Simulation summary

Compound  Space group  System  Method  Remark  Result
Hf<sub>2</sub>GaN  P6<sub>3</sub>/mmc  -  PBEsol  -  elastic constant C33 269.5 GPa; elastic constant C44 122.8 GPa; Poisson's ratio (Hill average) 0.242; longitudinal speed of sound in a polycrystal 5.087 km/s; transverse speed of sound in a polycrystal 2.970 km/s; elastic Debye temperature 396.5 K
Ga<sub>4</sub>Al<sub>3</sub>P<sub>7</sub>  Imm2  neutral P-on-Al antisite (PAl) (site 1 of 2), 28 atoms per supercell, pure elements as reference  LDA  doubtful: it includes the strain energy of another functional's geometry  defect formation energy 3.04 eV